DFT results

Calculations on W substituting for Sc in Sc4C3 in I-43d (1 in 16) with r²SCAN (remark: doubtful) yield an index of refraction at 589 nm of 4.065.
With r²SCAN, we obtain for Ge at the O position (GeO) in rutile tin dioxide in No. 136 (25% Ge substitution) (remark: doubtful) an index of refraction at 589 nm of 2.349.
With GGA-PBEsol, we obtain for MgZrRhGa in F-43m (remark: doubtful: two programs disagree under PBEsol) an index of refraction at 589 nm of 3.349.
Calculations on W4Ta3Mo9 in No. 221 with GGA-PBEsol (remark: doubtful) yield an index of refraction at 589 nm of 3.331.
With GGA-PBEsol, we obtain for ordered Ba0.5Sr0.5RuO3 in No. 44 an index of refraction at 589 nm of 1.935 and an index of refraction at 193 nm of 1.822.
With r²SCAN, we obtain for MgGa5O8 in F-43m an index of refraction at 589 nm of 1.053, a 589 nm extinction coefficient of 0.620, an index of refraction at 193 nm of 2.219 and a 193 nm extinction coefficient of 0.156.
With rev-vdW-DF2, we obtain for IrSn2Pb2 in Pnc2 (remark: doubtful) an index of refraction at 589 nm of 3.161 and a 589 nm extinction coefficient of 4.215.
With GGA-PBEsol, we obtain for SrRuO3 in Imma an index of refraction at 589 nm of 1.830, an index of refraction at 193 nm of 1.897 and a 193 nm extinction coefficient of 1.170.
Calculations on ordered CdSe0.125Te0.875 in No. 25 with TASK (remark: doubtful) yield an index of refraction at 589 nm of 2.733, an index of refraction at 193 nm of 1.748 and a 193 nm extinction coefficient of 1.676.
Calculations on Se2O in No. 5 with HSE (remark: doubtful) yield an index of refraction at 589 nm of 3.697.
Calculations on ordered Rb0.5Cs0.5Au2As in No. 22 with r²SCAN+rVV10 (remark: doubtful) yield an index of refraction at 589 nm of 3.074.
With r²SCAN, we obtain for V12Cr2FeRu in I4/mmm (remark: doubtful: two programs disagree under PBEsol) an index of refraction at 589 nm of 3.749, a 589 nm extinction coefficient of 4.028, an index of refraction at 193 nm of 0.669 and a 193 nm extinction coefficient of 2.434.
Calculations on ordered In0.5Al0.5Ag3 in No. 123 with r²SCAN (remark: doubtful) yield an index of refraction at 589 nm of 1.034.
Calculations on Rh6CoNiAl8 in I4/mmm with SCAN (remark: doubtful) yield an index of refraction at 589 nm of 2.862.
With GGA-PBEsol, we obtain for ScNiCuSn in No. 216 (remark: doubtful) an index of refraction at 589 nm of 3.067.
Calculations on ZrVN2 in No. 123 with GGA-PBEsol yield an index of refraction at 589 nm of 1.137, an index of refraction at 193 nm of 2.405 and a 193 nm extinction coefficient of 1.645.